Crystal; Functional; Remark; Ni-C bond length in the transition state (breaking bond) [Å]; Carbon-hydrogen distance in the activated complex (bond being formed) [Å]; Rigid-slab imaginary frequency at the first-order saddle point, given as a positive number [cm^-1]; Zero-point energy correction to the forward activation energy [eV]
reaction Ni(CH₂CHCH₂)* + H* → Ni* + CH₃CHCH₂* on Al-terminated Ni₂Al₃(101̄1); rev-vdW-DF2; "the surface itself rearranges; the saddle is only one stage's, and another may be higher; DFT didn't follow the whole path"; 3.21; 1.10; 19; 0.10